revPBE run on HfSe2, sheet, on the lattice of HfS2 (remark: doubtful) finished: work function Φ = 4.9 eV
DFT (PBEsol) run on HfTi₃N₄ (space group Cmmm), (100) in-plane biaxial strain of +3%, no out-of-plane cell relaxation finished: density of states within about 0.2 eV of the Fermi energy = 0.434 states/eV per atom, strain-induced change in total energy = 35.40 meV/atom, mean biaxial stress (tension positive) = 18.14 GPa